| Crystal | Space group | Method | Cell volume per atom [Å3/atom] |
|---|---|---|---|
| MgSnO3 | R32 | r2SCANh | 11.1 |
| half-Heusler MgPtSn | - | PBE | 21.4 |